First-principles data

Within r2SCAN meta-GGA, P replacing Se (P_Se) (next to 2 Cu and 2 Rh) in Cu2RhSe4 (space group No. 10) (1 in every 16 substituted) is found to have a density of states within about 0.4 eV of the Fermi energy of 0.387 states/eV per atom.
Neutral interstitial Ne (Ne_i) in K2HSBr (space group No. 11) (40-atom supercell, elemental reference states) was studied in r2SCAN meta-GGA, where its formation enthalpy equals 0.39 eV.